formula; symmetry; theory; result
Pd6Mg5As; Cmmm, orthorhombic; DFT-r2SCAN; "interband ε2 (3 eV) 8.3; interband ε2 (5 eV) 5.6"
Zr3P2; Pnma, orthorhombic; DFT-r2SCAN; "interband ε2 (0.5 eV) 53; interband ε2 (0.75 eV) 41; interband ε2 (1 eV) 31; interband ε2 (1.25 eV) 28; interband ε2 (1.5 eV) 25; interband ε2 (2 eV) 18"
Bi2Zn2Sr; I4/mmm, tetragonal; r2SCAN+rVV10; "interband ε2 (0.5 eV) 15; interband ε2 (0.75 eV) 16; interband ε2 (1 eV) 14; interband ε2 (1.25 eV) 8.5; interband ε2 (1.5 eV) 10; interband ε2 (2 eV) 19"
CaYAu2; P4/mmm; DFT-r2SCAN; "interband ε2 (3 eV) 7.7; interband ε2 (5 eV) 6.1"